Simulation summary

Q: What does RPBE//rev-vdW-DF2 give for CH3CH2I* → C2H5* + I* on acac-precovered Ir(111) (3.1 acac/nm²) (1.61 nm² cell, acac: acetylacetonate) (remark: the layer has a lower arrangement that the search missed; the layer rearranges into a higher form than its reference, and a lower one may exist; the search may have missed a lower arrangement of the layer; it binds differently on the clean surface; the clean surface's cell may differ in width; further bonds break past the saddle)?
A: The change in apparent activation energy relative to the clean surface, both measured from the gas phase is 2.69 eV.

Task: estimate the optB88-vdW//rev-vdW-DF2 result for SiH2I2* dissociation to SiH2I* and I* on the Co/Si-terminated CoSi(100) surface at a preadsorbed PF3 coverage of 4.3 nm⁻² (in-plane cell area 1.17 nm²) (remark: the same calculation in rev-vdW-DF2 missed its lab check on clean surfaces' barriers; only an estimate, as no saddle converged; it binds differently on the clean surface).
Answer: change in apparent activation energy relative to the clean surface, both measured from the gas phase 2.65 eV